cubic OsTi$_3$ in Fm$\bar{3}$m / DFT-r2SCAN / shear modulus: 66 GPa / Young's modulus: 177 GPa
hexagonal Fe$_3$Yb$_2$O$_7$ in P6$_3$/mmc, (10$\bar{1}$2)-oriented surface / DFT-r2SCAN / work function: 4.63 eV